With PBEsol, we obtain for Al3 As2 Sb1 in I-4m2, #119 a lowest q = 0 optical phonon frequency ν_opt (minus sign if imaginary) of 67.19 cm^-1.